GGA-PBEsol gives Sc3YAl2N6 in #164 (remark: doubtful: the gap is so narrow that the bands may be crossed or inverted) a calculated band gap of 0.09 eV.
r2SCAN+D3(BJ) gives Nb3Te2 in #139 (+2% biaxial strain parallel to (001)) a calculated band gap of 0.00 eV.
rev-vdW-DF2 gives Na4GaBr5 in #87 a calculated band gap of 3.05 eV.
GGA-PBEsol gives LiCuGa2Se4 in #121 a calculated band gap of 0.51 eV.
optB86b-vdW predicts that NaAuC2 in C2/m has a calculated band gap of 1.02 eV.
LDA predicts that hexagonal zirconium(II) oxide has a calculated band gap of 0.00 eV.
rev-vdW-DF2 gives MgLuCuP2 in P3m1 (remark: doubtful: the gap is so narrow that the bands may be crossed or inverted) a calculated band gap of 0.05 eV.
In the lab, unstrained SnO (P4/nmm) shows a band gap of 0.7 eV. HSE predicts that SnO in Pmn21 (+1% biaxial strain in the (001) plane) has a calculated band gap of 2.14 eV.
r2SCAN+rVV10 predicts that Cu2AlBSe4 in #82 has a calculated band gap of 1.81 eV.
vdW-DF-C09 gives InGaS2Se in #8 a calculated band gap of 0.37 eV.
DD-r2SCANH gives SnHfO3 in R3m (-4.5% biaxial strain in the (0001) plane) a calculated band gap of 4.26 eV.
When MgSe (zinc blende, F-43m) is measured, the band gap is 4.05 eV (300 K). r²SCAN gives NaCl-type magnesium selenide a calculated band gap of 2.45 eV.